With DFT-r2SCAN, we obtain for Bi on Si's site at the 90° Shockley partial in Si (Fd-3m) (Burgers vector 1/6⟨112⟩, line along ⟨110⟩, glide plane (111), core structure: glide set, with the double-period reconstruction, one defect per 15.4 Å of line) (remark: this method missed its lab check) a dislocation binding energy of the defect with charge +1, positive if attractive of 0.49 eV.
Calculations on Na interstitial at the Si-core 30° basal Shockley partial dislocation in SiC (P6_3mc) (4H polytype, Burgers vector 1/3⟨1-100⟩, line along ⟨11-20⟩, glide plane (0001), core structure: glide set, with its core atoms paired along the line, one defect per 12.3 Å of line) with DFT-r2SCAN (remark: this method missed its lab check in Si) yield a dislocation binding energy of the defect with charge +1, positive if attractive of 2.63 eV.